Computed values

A15 V₃Co (-1% biaxial strain parallel to (110)) was studied in hybrid DFT (HSE06), where its density of states within about 0.2 eV of the Fermi level equals 0.343 states/eV per atom, its energy relative to the unstrained cell equals 3.371 meV/atom and its mean in-plane stress, positive in tension equals -4.530 GPa.
Within BLYP, MnCr2PbSe6 (R3) is found to have a density of states within about 0.2 eV of the Fermi level of 0.312 states/eV per atom, a spin polarisation near the Fermi level of 94.64 % and a largest spin moment on one atom of 3.377 μB.
Within hybrid DFT (HSE06), rhombohedral MoAu₃ (R3̄m) (remark: doubtful) is found to have a density of states within about 0.2 eV of the Fermi level of 0.559 states/eV per atom.
tetragonal ScSbS (P4/nmm) was studied in hybrid DFT (HSE06) (remark: doubtful: the k-mesh, or the interpolation on it, may be too coarse), where its density of states within about 0.2 eV of the Fermi level equals 0.056 states/eV per atom.
Within GAM, ZrZnPbAl (Pmmm) (-2.4% biaxial strain in the (001) plane, other dimensions held) is found to have a density of states within about 0.2 eV of the Fermi level of 0.426 states/eV per atom, an energy relative to the unstrained cell of 16.08 meV/atom and a mean in-plane stress, positive in tension of -5.362 GPa.
cubic ordered Ga₀.₅Al₀.₅Ni (Fm3̄m) was studied in PBEsol+SOC, where its density of states within about 0.2 eV of the Fermi level equals 0.426 states/eV per atom.
Within DFT (r2SCAN), tetragonal Nb₃Ni₄ (I4/mmm) (under biaxial strain of +1.5% in the (110) plane, other dimensions fixed) is found to have a density of states within about 0.2 eV of the Fermi level of 0.611 states/eV per atom, an energy relative to the unstrained cell of 8.422 meV/atom and a mean in-plane stress, positive in tension of 6.832 GPa.
tetragonal Ta₃Cr₄ (I4/mmm) was studied in DFT (PBEsol), where its density of states within about 0.2 eV of the Fermi level equals 0.767 states/eV per atom, its shear modulus (Hill average) equals 81.35 GPa, its Young's modulus (Hill average) equals 219.4 GPa, its elastic constant C11 equals 418.9 GPa, its elastic constant C12 equals 145.7 GPa and its elastic constant C13 equals 158.9 GPa.
tetragonal MnFe₂Pt₂Ni₅ (P4/mmm) was studied in DFT (PBEsol), where its density of states within about 0.2 eV of the Fermi level equals 1.283 states/eV per atom, its spin polarisation near the Fermi level equals -24.50 % and its largest spin moment on one atom equals 3.141 μB.
PtPdAgGa (P4mm) was studied in optB86b-vdW, where its density of states within about 0.2 eV of the Fermi level equals 0.264 states/eV per atom and its mean Fermi velocity equals 8.970 10⁵ m/s.
Within DFT (PBEsol), tetragonal Ta₈Cd (I4/mmm) is found to have a density of states within about 0.2 eV of the Fermi level of 0.888 states/eV per atom.
Within DFT (LDA), tetragonal Co₄Rh₅Zn (P4/mmm) is found to have a density of states within about 0.2 eV of the Fermi level of 1.608 states/eV per atom, a spin polarisation near the Fermi level of -6.07 % and a largest spin moment on one atom of 1.636 μB.